First-principles data

Crystal	Case	Method	Remark	Result
methylated a-SiO2 slab modeling SiOCH, bearing 2.8 Si-CH3 groups and 1.4 OH groups per nm²	FC6H4NH2 adsorbed, surface cell area 1.45 nm²	transition-state theory on r²SCAN+rVV10	not checked against measurements; one patch of a glass that a learned potential made; the slab may have a lower form	activation energy of non-dissociative desorption at 250 °C (Arrhenius) 0.83 eV; log10(ν_des / s⁻¹) for desorption of the intact molecule at 250 °C 17.8; lg(k_des/s⁻¹), molecular desorption, T = 150 °C 7.9; lg(k_des/s⁻¹), molecular desorption, T = 250 °C 9.8; lg(k_des/s⁻¹), molecular desorption, T = 350 °C 11.0; lg(k_des/s⁻¹), molecular desorption, T = 450 °C 11.9
clean copper (111) surface	tetrakis(dimethylamido)hafnium adsorbed on a full inhibitor layer of pyridine (bound by pyridine → C5H4N* + ½ H2; 4.7 per nm²), less one molecule per cell,, surface cell area 1.48 nm²	transition-state theory on optB88-vdW//r²SCAN+rVV10	not checked against measurements; with estimated vibrations	activation energy of non-dissociative desorption at 250 °C (Arrhenius) 1.06 eV; lg(k_des/s⁻¹), molecular desorption, T = 150 °C 6.5; lg(k_des/s⁻¹), molecular desorption, T = 250 °C 8.9; lg(k_des/s⁻¹), molecular desorption, T = 350 °C 10.5
bare W(110)	Mo(CO)6 adsorbed on a full inhibitor layer of butanal (bound by butanal → C4H7O* + ½ H2; 4.0 per nm²), less one molecule per cell,, 1.48 nm² cell	transition-state theory on r²SCAN+rVV10	not checked against measurements; with estimated vibrations	activation energy of non-dissociative desorption at 250 °C (Arrhenius) 0.86 eV; log10(ν_des / s⁻¹) for desorption of the intact molecule at 250 °C 19.5; lg(k_des/s⁻¹), molecular desorption, T = 150 °C 9.3; lg(k_des/s⁻¹), molecular desorption, T = 250 °C 11.3; lg(k_des/s⁻¹), molecular desorption, T = 350 °C 12.6
a-Si3N4 with 4.3 NH2/nm² and 4.3 NH/nm²	HfCl4 adsorbed on a full inhibitor layer of HCOOH (bound by HCOOH + NH2* → CHO2* + NH3; 4.3 per nm²), surface cell area 1.16 nm²	transition-state theory on r²SCAN+rVV10	not checked against measurements; one patch of a glass that a learned potential made; the slab has a lower form; with estimated vibrations	activation energy of non-dissociative desorption at 250 °C (Arrhenius) 1.65 eV; log10(ν_des / s⁻¹) for desorption of the intact molecule at 250 °C 17.1; lg(k_des/s⁻¹), molecular desorption, T = 150 °C -2.6; lg(k_des/s⁻¹), molecular desorption, T = 250 °C 1.2; lg(k_des/s⁻¹), molecular desorption, T = 350 °C 3.7